{"compound": "ZrNbSiGe", "space_group": "Pmm2, orthorhombic", "system": "pressure: 3 GPa", "method": "LDA", "maximum first-shell Ge–neighbour separation r_max [Å]": 3.273, "ΔV/V_0 [%]": -2.033}
{"compound": "W2MoGeSi5", "space_group": "Fmm2", "system": "+0.8% biaxial strain in the (001) plane", "method": "LDA", "maximum first-shell Ge–neighbour separation r_max [Å]": 2.659, "strain along the (001) plane normal [%]": -0.288}